With DFT-HSE06, we obtain for a neutral Ge vacancy (site 5 of 10) in SnGe5 (P1) (36-atom cell, Ge-rich) (remark: doubtful: it includes the strain energy of another functional's geometry) a formation enthalpy of 2.55 eV.
Calculations on K2Ba2Hg2BiSb (P-4m2) with DFT-PBEsol (remark: doubtful) yield a CBM effective mass of 0.19 mₑ.
With DFT-r2SCAN, we obtain for a (11-20) slab of UBi2O6 (P-3m1) (3.9-Å-thick slab) an ionization energy of 6.40 eV.
Calculations on MgGeSbAs (I212121) with DFT-HSE06 yield a volume per atom of 27.8 Å³/atom.
Calculations on Ba6Al3GaGe2Si2 (P1) with DFT-r2SCAN yield a calculated band gap of 0.00 eV.
Calculations on a substitutional Cr impurity at the Mn site (Cr_Mn) in V3Mn2Fe (P4/mmm) (1 of 8 replaced) with PBEsol+DMFT yield a max. long-lived d moment (PM state) of 0.814 Bohr magnetons and a largest instantaneous d-shell magnetic moment of 2.014 Bohr magnetons.
Calculations on a (11-20) slab of Hf2InN (R3m) (9.6-Å-thick slab) with DFT-HSE06 yield a vacuum work function of 3.41 eV.
With DFT-PBEsol, we obtain for a (110) slab of rocksalt GaTe (Fm-3m) (4.1-Å-thick slab) a surface formation energy of 0.32 J/m^2.
With mBEEF, we obtain for a (110) slab of MgNi2Al (Fm-3m) (8.3-Å-thick slab) a vacuum work function of 4.45 eV.
Calculations on Fe substituting for Al in Nb2AlC MAX phase (P63/mmc) (12.5% Fe) with mBEEF (remark: doubtful) yield a total spin magnetic moment of the cell of 3.271 Bohr magnetons.
With PET-MAD-S 1.6 (machine-learned potential), we obtain for LiCuAlGaSe4 (I-4) a compression modulus of 52 GPa.
Calculations on CuAuAg3 (C2/c) with GAM (remark: doubtful: it includes the strain energy of another functional's geometry) yield a formation energy per atom of 0.07 eV atom⁻¹.
With DFT-r2SCAN, we obtain for Ir5ZnAl4 (P4/mmm) a density of states N(E) averaged over approximately EF ± 0.4 eV of 0.144 states/eV per atom.
With DFT-r2SCAN, we obtain for a substitutional Pb impurity at the Li site (Pb_Li) (4-fold site) in Li8IrO6 (R-3) (6.25% Pb doping) a density of states N(E) averaged over approximately EF ± 0.4 eV of 0.163 states/eV per atom, a spin polarization ratio near the Fermi energy of -36.79 %, a total spin magnetic moment of the cell of 1 Bohr magnetons and a maximum atom-resolved spin moment of 0.548 Bohr magnetons.
With DFT-r2SCAN, we obtain for Re substituting for Sn (6-fold site) in Pt2Sn3 (P63/mmc) (4.17% Re) a density of states N(E) averaged over approximately EF ± 0.4 eV of 0.295 states/eV per atom, a spin polarization ratio near the Fermi energy of 2.55 %, a total spin magnetic moment of the cell of 1.678 Bohr magnetons and a maximum atom-resolved spin moment of 1.651 Bohr magnetons.
Calculations on Sc2Al3Ge2 (C2/m) with DFT-HSE06 yield a formation energy per atom of -0.53 eV atom⁻¹.
With DFT-HSE06, we obtain for a neutral Au vacancy in TiNi4Au (F-43m) (24-atom cell) a density of states N(E) averaged over approximately EF ± 0.4 eV of 0.490 states/eV per atom.
With DFT-PBEsol, we obtain for a substitutional Pd impurity at the Ni site (Pd_Ni) in TaNi (P63/mmc) (1 of 18 replaced) a density of states N(E) averaged over approximately EF ± 0.4 eV of 1.082 states/eV per atom.
Calculations on RbBaBr3 (Pmmn) with vdW-DF3-opt2 yield a CBM effective mass of 0.37 mₑ.
With mBEEF, we obtain for a substitutional vanadium impurity at the Ti site (site 3 of 3) in Ti3Ta2NbRu6 (Fmm2) (1 of 6 replaced) a density of states N(E) averaged over approximately EF ± 0.4 eV of 0.960 states/eV per atom, a spin polarization ratio near the Fermi energy of 13.27 %, a total spin magnetic moment of the cell of 2.746 Bohr magnetons and a maximum atom-resolved spin moment of 2.004 Bohr magnetons.
Calculations on neutral interstitial B (B_i) in CrPd4Au4 (I4/mmm) (vs. pure elements, 27 atoms/cell) with DFT-r2SCAN (remark: not the ground state; doubtful: it includes the strain energy of another functional's geometry) yield a formation enthalpy of 0.10 eV.
With DFT-r2SCAN, we obtain for a neutral vacant Pt site (Va_Pt) in SrPtH4 (Immm) (calculated in a cell of 36 atoms) an avg. 1NN radial relaxation around the defect (+ outward, − inward) of -0.549 Å and a largest displacement magnitude among host-lattice atoms of 0.751 Å.
With HISS, we obtain for a (101) slab of Zr2TiZn3 (P4/mmm) (6.1-Å-thick slab) a calculated band gap of 0.00 eV.
With HISS, we obtain for a neutral vacant Ni site (Va_Ni) in Ta5Ni4P4 (P-1) (calculated in a cell of 26 atoms) a density of states N(E) averaged over approximately EF ± 0.4 eV of 0.237 states/eV per atom.